At the DFT (LDA) level, a free-standing 2D crystal of 4H-tin disulfide (thickness of 3 layers) shows an ionisation energy of 6.86 eV. Measurements on SnS2 (P-3m1) find an ionisation energy of 6.44 eV (single crystal, 300 K, slight surface contamination, possible band bending, XPS).

According to DFT-PBE, a neutral missing N atom (v(N)) (next to 4 Hf and 2 Ti) in HfTiN2 (P4/mmm) (32-atom simulation cell) has a mean outward NN displacement Δr around the defect of 0.032 Å and a greatest distance moved by any host atom of 0.046 Å.

According to DFT-PBEsol, Ge6S2SeTe3 (P1) has a unit cell dimension a of 4.002 Å, a b-axis length of 6.860 Å and a unit-cell parameter c of 10.87 Å.

At the DFT-r2SCAN level, a sheet of Ga6Te2SeS3 shows a highest Γ-point phonon frequency of the simulation cell of 329.7 1/cm.

According to DFT (LDA), a (110)-oriented AlFe2Si surface (Fm-3m) (d_slab = 7.9 Å) (remark: doubtful) has a calculated VBM–CBM gap of 0.00 eV.

According to PBE+D3(BJ), a (100)-oriented MgPb surface (Pmma) (d_slab = 8.0 Å) has a WF of 3.79 eV.

According to HSE06@PBE, a free-standing 2D crystal of ReAg2Cl6 (R-3) (layer number N = 1) has a calculated VBM–CBM gap of 2.49 eV.

According to DFT (LDA), Sn2Ge3 (Cm) (remark: doubtful: it includes the strain energy of another functional's geometry) has a ΔHf of 0.05 eV atom⁻¹.